Calculated properties

Experimentally, Pd (fcc, Fm-3m) has a mean surface energy of 2.1 J/m². At the DFT (PBEsol) level, the (110) fcc Pd surface (5.5 Å thick) shows a surface energy per unit area of 2.1 J m-2.

At the DFT (PBEsol) level, the (11-20) ordered Ga0.5Al0.5As0.5Sb0.5 surface (P3m1) (4.2 Å thick) (remark: doubtful: it includes the strain energy of another functional's geometry) shows a surface energy per unit area of 0.5 J m-2.

At the DFT (PBEsol) level, the (11-20) AlGa2P2Sb surface (P3m1) (4.0 Å thick) shows a surface energy per unit area of 0.6 J m-2.

According to DFT (PBEsol), the (100) Rh2YGe2 surface (I4/mmm) (4.1 Å thick) has a surface energy per unit area of 1.7 J m-2.

According to DFT (PBE), the (10-10) MoTiN2 surface (P-3m1) (7.4 Å thick) (remark: doubtful: it includes the strain energy of another functional's geometry) has a surface energy per unit area of 2.0 J m-2.

At the DFT (LDA) level, the (10-10) HfTi2CN2 surface (P-3m1) (5.3 Å thick) shows a surface energy per unit area of 3.6 J m-2.

According to PET-OMAD-S (machine-learned potential), the (110) surface of Ti2AuCu (P4mm) (9.0 Å film) has a surface energy per unit area of 1.8 J m-2.

According to DFT (PBEsol), the (010) NbTi2Zr2N5 surface (Immm) (6.6 Å thick) has a surface energy per unit area of 1.5 J m-2.

According to PET-MAD-S 1.6 (machine-learned potential), the (11-20) CdPbSTe surface (R3m) (4.3 Å thick) has a surface energy per unit area of 0.1 J m-2.

According to DFT (PBE), the (11-20) ordered Cd0.5Hg0.5S0.5Te0.5 surface (R3m) (8.9 Å thick) has a surface energy per unit area of 0.1 J m-2.

According to DFT (LDA), the (010) In2Al2BP5 surface (Cm) (5.8 Å thick) (remark: doubtful: it includes the strain energy of another functional's geometry) has a surface energy per unit area of 0.9 J m-2.

Measurements on ZrO2 (tetragonal, P42/nmc) find a mean surface energy of 0.9 J/m² (powder, nanostructure, surface enthalpy, nanocrystalline, area from XRD crystallite size, oxide melt solution calorimetry). According to LAK, the (100) ZrO2 surface (P42/nmc) (5.4 Å thick) (remark: doubtful: it includes the strain energy of another functional's geometry) has a surface energy per unit area of 1.8 J m-2.